- iridium (Ir) [No. 225], cleavage through a sheet of interstitial H in the (111) plane, 3.91 H atoms/nm² (1 per 4 primitive surface cells), charge-neutral supercell, cleaved between atomic layers 2.22 Å apart: DFT (r2SCAN) change in the relaxed work of separation per H atom (its segregation energy from the crystal to the new surface, negative if it embrittles) -1.65 eV, relative change in the relaxed work of separation (from the pure crystal's) -20.5 %
- indium(III) phosphide (InP) [No. 216], cleavage through a sheet of interstitial H in the (110) plane, 8.11 H nm⁻² = 2 H per 2D primitive cell, cell charge q = 0, layer spacing d = 2.09 Å at the cut, both sides (In + P)-terminated: PBEsol on rescaled r2SCAN geometries (remark: not checked against measurements; the guests' form in the crystal is probably only metastable) change in the relaxed work of separation per H atom (its segregation energy from the crystal to the new surface, negative if it embrittles) -0.59 eV, relative change in the relaxed work of separation (from the pure crystal's) -55.9 %, relaxed work of separation (both faces together) 0.609 J/m²